{"compound": "zinc-blende GeSi", "space_group": "F-43m", "system": "Ta on Ge's site, ordered model, charge -1, 2 unpaired electrons, no free-carrier scattering, 1e20 defects/cm³, 300 K, relaxation-time approximation", "method": "PBEsol (partly with r²SCAN force constants) + T-matrix and Boltzmann transport", "remark": "the same calculation in r2SCAN missed its lab check on dopants that give free carriers; leaves out scattering by the defect's spin or reorientation; from a small supercell, whose images affect the defect strongly; the real, disordered material conducts heat much less well", "phonon frequency (below which 50% of the heat is carried) [THz]": 1.2, "phonon mean free path (below which 50% of the heat is carried) [nm]": 680}
{"compound": "gaseous CHF2Br", "system": "name: bromodifluoromethane", "method": "ωB97M-V//ωB97X-D3(BJ)", "vertical ionization energy [eV]": 11.32, "adiabatic ionization energy [eV]": 10.88}